{"compound": "Hg4MgSe4Te", "space_group": "I-4m2", "method": "PBEsol", "volume [Å³ per atom]": 29.5}